crystal; symmetry; system; theory; remark; result
the gas-phase dissociative electron attachment e⁻ + IrO(OH)2 → Ir(OH)2⁻ + O; -; -; PBE0-D3(BJ)//ωB97X-D3(BJ); not checked against measurements; thermochemical threshold energy at 0 K 2.97 eV
gaseous SnCl3(OSiMe3); -; name: trichloro(trimethylsiloxo)tin; B2GP-PLYP-D3(BJ)//ωB97X-D3(BJ); not checked against measurements; "vertical ionization energy 10.37 eV; adiabatic ionization energy 9.30 eV; vertical electron affinity 0.96 eV; adiabatic electron affinity 2.28 eV; anion vertical detachment energy 3.63 eV"
H2* on Zn-precovered Ir(111), 15.5 Zn nm⁻²; -; A = 1.03 nm²; RPBE//rev-vdW-DF2; the same calculation in rev-vdW-DF2 missed its lab check on clean surfaces; "adsorption energy (negative if bound) 0.00 eV; change in adsorption energy from the clean surface (positive if weaker) -0.02 eV"
Cl/Si(001)-(2×1) with rebonded SB-type steps; -; reaction SiCl2(g) + Cl* → SiCl3* (insertion in a surface bond) at a surface Si atom that is rebonded to a step, surface supercell of 4.73 nm²; r2SCAN+rVV10; -; "zero-point correction to the activation barrier (from the adsorbed state) -0.02 eV; zero-point correction to the transition-state energy (relative to the separated reactants) 0.02 eV; zero-point correction to the adsorption energy before reaction 0.04 eV; zero-point correction to the reaction energy (from the separated reactants to the product) 0.06 eV"
free-standing ZrO2 slab (parent phase: polar orthorhombic Pca21, orientation: (100), cation layers: 6); -; P ∥ c, 4 H2O(ads) per face, 26 Å² cell; HSE06 on r2SCAN+rVV10 geometries; not checked against measurements; "energy relative to the bulk monoclinic (P21/c) phase and free H2O at 0 K -120.3 meV per cation; energy of the crystal that it was cut from relative to the bulk monoclinic (P21/c) phase 62.7 meV per cation"
Rh; Fm-3m; P trapped at a vacancy, P next to 12 Rh; DFT-r2SCAN; -; "shortest P-Rh distance 2.67 Å; distance of P from the nearest ideal Rh site (a vacated one) 0.00 Å"
free pair of neutral beryllium and tantalum atoms; -; lowest-energy spin-unrestricted solution found; scalar-relativistic r2SCAN; -; "expectation value of S² (1 Å apart) 0.78; expectation value of S² (1.1 Å apart) 0.80; expectation value of S² (1.2 Å apart) 0.82; expectation value of S² (1.3 Å apart) 0.84; expectation value of S² (1.4 Å apart) 0.76; expectation value of S² (1.5 Å apart) 0.77"
the gas-phase reaction Al(N(CH3)2)2(dmap) → AlH(N(CH3)2)(dmap) + CH3NCH2; -; dmap: 1-dimethylamino-2-propoxide; rev-vdW-DF2//PBE0-D3(BJ); the same calculation in ωB97M-V missed its lab check on main-group barriers; activation enthalpy at 298 K (one step) 189.7 kJ/mol
densified a-SiO2; -; one Ar atom, lowest-energy solute site in one amorphous cell, centred 2.76 Å from the nearest atom of the solute-free host, minimum solute–host separation r(Ar–O) = 2.88 Å; rev-vdW-DF2 on r2SCAN+rVV10 geometries; "not checked against measurements; the glass is a bond-switching model"; solution energy (from the free gas, negative if bound) 0.18 eV
tetragonal perovskite barium titanate; -; Sn_Ti defect; r2SCAN with HSE06 band edges; the perfect host is probably unstable at 0 K; only stable charge 0.00 e
an isolated pair of neutral Co and Cd atoms; -; lowest electronic state found, spin-unrestricted; scalar-relativistic Hartree-Fock; unlike r2SCAN's; "net number of unpaired spins (1 Å apart) 5; net number of unpaired spins (1.2 Å apart) 3; net number of unpaired spins (1.3 Å apart) 5; net number of unpaired spins (1.4 Å apart) 5; net number of unpaired spins (1.5 Å apart) 3; net number of unpaired spins (1.6 Å apart) 3"
the gas-phase reaction SiBr3Cl → SiBr2Cl + Br; -; -; a collision-limit estimate on PBE0-D3(BJ) with Lindemann falloff; not checked against measurements; log10 of an upper bound on the rate constant in s⁻¹ (300 °C, in 100 Pa of N2) -16.6
SiMe3(NMe2) adsorbed on bare α-MoO3(010); -; adsorbed without dissociation, 0.77/nm²; RPBE-D3//r2SCAN+rVV10; "not checked against measurements; the gap nearly closes, so it's sensitive to the cell and method; at best metastable, as a reacted form is lower in r2SCAN+rVV10"; adsorption energy (negative if bound) -0.70 eV
OSG (SiCOH) with one methyl group per three Si atoms (modeled as Si30C10O55H30); -; reaction Si-CH3 + HF → Si-F + CH4 of one molecule with one Si-CH3 bond, pre-reaction complex at one representative 1.83 Å Si–C bond, attacked Si coordinated by 3 O and 1 C, leaving C by 3 H and 1 Si at 110°, 110° and 112° to that bond; r2SCAN+rVV10; the glass is a bond-switching model; "distance from the attacked Si to the leaving C 1.83 Å; distance from the attacked Si to the molecule's F 3.76 Å; distance from the molecule's F to the transferred H 0.95 Å; distance from the leaving C to the transferred H 3.92 Å"
rutile (titanium dioxide); -; Li_Ti defect, Δμi = 0 for all elements, relative to the elemental phases; rev-vdW-DF2 with HSE06 band edges; not checked against measurements; "formation energy with Fermi level in mid gap 5.22 eV; most stable charge with Fermi level in mid gap -3 e"
S substituting for Al at the coincidence interface of RuAl(110) with Si-terminated 3C-SiC(111); -; one solute atom per 1.64 nm², matched at 13:20 surface cells, rotated by 16.1°, SiC strained by 0.8% and -1.3%; RPBE; "the same calculation in r2SCAN missed its lab check; an idealized interface, with no sites tried inside the SiC"; Rice-Wang change in the work of separation per solute atom (negative if embrittling) (solute on the RuAl fracture surface) -0.46 eV